Simulation summary

DFT (PBEsol) run on La5Zn2Te (space group I4/mcm, tetragonal) finished: electronic DOS in a window of about ±0.4 eV centered on the Fermi energy = 1.242 states/eV per atom
r2SCAN meta-GGA run on CaIr4Si2 (space group P42/mnm) finished: electronic DOS in a window of about ±0.4 eV centered on the Fermi energy = 0.599 states/eV per atom
r2SCAN+SOC run on Ni7AgB4 (space group Immm), close pair finished: electronic DOS in a window of about ±0.4 eV centered on the Fermi energy = 0.557 states/eV per atom
r2SCAN+SOC run on CaPtGeSi2 (space group I4mm, tetragonal), Pb substitutional on Ge (Pb_{Ge}), 1-in-9 replacement finished: electronic DOS in a window of about ±0.4 eV centered on the Fermi energy = 0.268 states/eV per atom
r2SCAN meta-GGA run on half-Heusler MgCuSb finished: electronic DOS in a window of about ±0.4 eV centered on the Fermi energy = 0.111 states/eV per atom
vdW-DF-C09 run on Cs2KVCl6 (space group Fm-3m, cubic), Mn substitutional on vanadium (Mn_{V}), 1-in-4 replacement (remark: doubtful: the average over energy may be far from the value at the Fermi level itself, and can even change the other way) finished: electronic DOS in a window of about ±0.4 eV centered on the Fermi energy = 0.380 states/eV per atom
v2-sregTM run on ZrSbSe (space group C2/m, monoclinic), Mo substitutional on Sb (Mo_{Sb}), 1-in-10 replacement finished: electronic DOS in a window of about ±0.4 eV centered on the Fermi energy = 0.326 states/eV per atom
HSEsol run on Sr3ZnN (space group R-3m, rhombohedral), Mg substitutional on Zn (Mg_{Zn}), 1-in-7 replacement finished: electronic DOS in a window of about ±0.4 eV centered on the Fermi energy = 0.573 states/eV per atom